According to rSCAN, strontium trisulfide (space group Aea2) has a calculated band-gap energy of 1.35 eV.